Simulation summary

When Sr3P2O8(0001) (R-3m) covered by La10Si8O3(10-10) (P6/mmm) is calculated with r2SCAN+rVV10, the shortest distance across is 2.49 Å and the interface dipole is 2.51 eV.
When Ca3BN3(110) (P4/mmm) covered by LaCuOSe(101) (P4/nmm) is calculated with r2SCAN+rVV10, the work of separation is 0.97 J/m², the shortest distance across is 1.93 Å and the interface dipole is 0.17 eV.
When Sc3Si5 on top of H-terminated diamond(111) is calculated with r2SCAN meta-GGA, the interface energy is -0.05 J/m².
We ran r2SCAN+rVV10 with HSE06 band edges on an YOF(0001) (R-3m)/CaI2(0001) (P-3m1) stack and found that its valence offset (film less substrate) is -0.51 eV and its conduction offset (film less substrate) is 1.87 eV.
When IrAs3(110) (Im-3) covered by NiAl(110) (Pm-3m) is calculated with r2SCAN+rVV10, the shortest distance across is 2.30 Å and the interface dipole is 0.22 eV.
We ran r2SCAN+rVV10 on Fm-3m Pt(110) on Cmcm La3TaO7(001) and found that its shortest distance across is 2.04 Å and its interface dipole is 1.71 eV.
When C_Si at the TiSi(111)/Si(001) interface (incorporated dose: 1.12x10^14 at/cm2) is calculated with r2SCAN meta-GGA (remark: another sort of site lies lower; an idealized interface; this method failed its lab check), the electron barrier is 0.39 eV and the hole barrier is 0.39 eV.
When amorphous ZrO2 with a crystalline MoC metal gate, with 7 O/nm² at the interface is calculated with r2SCAN meta-GGA (remark: a learned potential made the glass), the work function of the parted electrode is 5.760 eV.
We ran r2SCAN+rVV10 with HSE06 band edges on P3221 SiO2(10-10) on Fm-3m HfO2(110) and found that its valence offset (film less substrate) is -0.03 eV and its conduction offset (film less substrate) is 2.40 eV.
When R-3m LiPb(11-20) on Immm K2PtS2(011) is calculated with r2SCAN+rVV10 (remark: this method failed a lab check: work of separation), the work of separation is 0.48 J/m².
When SnTe(110) (Fm-3m) covered by ZrB2(10-11) (P6/mmm) is calculated with r2SCAN+rVV10 (remark: this method failed a lab check: work of separation), the work of separation is 1.78 J/m².
We ran r2SCAN+rVV10 on BaSiO3(001) (P212121) covered by RuO2(101) (P42/mnm) and found that its shortest distance across is 2.17 Å and its interface dipole is 2.25 eV.
When the In(101)/B-ended aluminium diboride-type NbB2(0001) interface is calculated with r2SCAN+rVV10, the work of separation is 1.88 J/m², the work of adhesion (at most twice the metal's surface energy) is 1.03 J/m², the contact angle is 0 degrees and the spacing is 2.37 Å.
We ran HSE06+SOC on the InSb0.0625As0.9375/Ga0.3125Al0.6875Sb interface grown on GaSb(001) and found that its electron barrier from the first layer into the second is 1.393 eV, its hole barrier from the first layer into the second is -0.266 eV, its calculated first layer's gap is 0.208 eV and its calculated second layer's gap is 1.335 eV.
We ran dielectric-dependent PBE0 on 4H-SiC covered by amorphous La0.7Be0.3O1.35 (remark: a learned potential made the glass) and found that its calculated insulator gap is 5.672 eV.
We ran r2SCAN+rVV10 on SnO2(100) (P42/mnm) covered by CuS2(110) (Pa-3) (remark: this method failed a lab check: work of separation) and found that its work of separation is 0.74 J/m².